1. BaCaZr2O6 (P4/mmm, no. 123): PBE formation energy -3.22 eV per atom
2. CrPtS4 (P2/m, no. 10), +0.75% uniaxial strain along [001]: rev-vdW-DF2 longest distance from S to its first shell of neighbours 2.414 Å, mean transverse strain -0.242 %
3. Li2TaNbO6 (R-3, no. 148), at 2.5 GPa: HSE06@PBE theoretical band gap 4.78 eV
4. TiSi (titanium monosilicide) (Cmmm, no. 65), -0.8% biaxial strain in the (010) plane: PBEsol (remark: without LO-TO splitting) highest zone-center phonon 373 cm⁻¹
5. TiNb5C3N3 (Cm, no. 8): PBEsol density of states within about 0.4 eV of the Fermi level 0.394 states/eV per atom
6. MgZn5S6 (R3): PBEsol volume 19.8 Å³ per atom
7. CdSc2SnO6 (P-3m1): r2SCAN+D3(BJ) hole mass (harmonic mean over directions) 1.947 m_e
8. BiSbTe3, 2D form: PBEsol+D3 mean in-plane Young's modulus of the sheet 61.17 N/m
9. Na2AuP (Cmcm, no. 63), -0.5% uniaxial strain along [001]: GW (G₀W₀@PBE) theoretical band gap 0.55 eV
10. Ca2LaTaO6 (I4/m, no. 87): PBEsol volume 14.3 Å³ per atom
11. Cs6TiVO7 (Pc, no. 7): PBE+U volume 25.1 Å³ per atom
12. SrCaZr2O6 (P4/mmm, no. 123): SevenNet-0 (machine-learned potential) volume 14.6 Å³ per atom
13. BaCaYBiO6 (F-43m, no. 216): MACE-MPA-0 (machine-learned potential) formation energy -2.44 eV per atom
14. NaCl-type sodium hydride: PBE+D3(BJ) formation energy -0.26 eV per atom; vs experiment: formation enthalpy -13.7 kcal/mol (rock-salt, 298 K)
15. Hf2ZrSSe5 (P3m1, no. 156), +1.5% biaxial strain in the (0001) plane: PET-OMat-S+D3(BJ) (machine-learned potential) energy relative to the unstrained cell 4.700 meV/atom, mean in-plane stress, positive in tension 2.018 GPa
16. W5S6Se4 (Cm), -0.8% biaxial strain in the (001) plane: GFN1-xTB (tight binding) volume 17.4 Å³ per atom
17. ScNbPb2F6 (Amm2, no. 38): rVV10 volume 16.5 Å³ per atom
18. SnSi4C2Ge3 (Cm, no. 8), +1% uniaxial strain along [001]: PBE volume 17.5 Å³ per atom
19. ScGaBN3 (P-3m1, no. 164): PET-OMat-S (machine-learned potential) lowest optical phonon at the zone centre (negative if imaginary) -344.3 cm⁻¹
20. BiAsSe2Te (R3m, no. 160): PBE+D3(BJ) theoretical smallest direct gap 0.418 eV
21. 21R-silicon carbide, -0.75% uniaxial strain along [1-100]: PET-MAD-S 1.6 (machine-learned potential) energy relative to the unstrained cell 0.773 meV/atom, uniaxial stress, positive in tension -3.207 GPa
22. AgNO2 (Imm2): LDA (remark: without LO-TO splitting) highest zone-center phonon 1305 cm⁻¹
23. MgZn4O5 (C2/m, no. 12), -1.5% biaxial strain in the (001) plane, other dimensions held: r2SCAN+D4 theoretical band gap 2.22 eV; vs experiment: Zn0.8Mg0.2O (alloy, wurtzite, P63mc): optical gap 3.75 eV (film, 300 K, nominal composition, Mg fraction 0.1725 by EDX, Tauc plot of absorption)
24. ZnCdGa4O8 (F-43m, no. 216), at 7.5 GPa: GFN1-xTB (tight binding) (remark: doubtful: the cell isn't fully relaxed) volume 10.9 Å³ per atom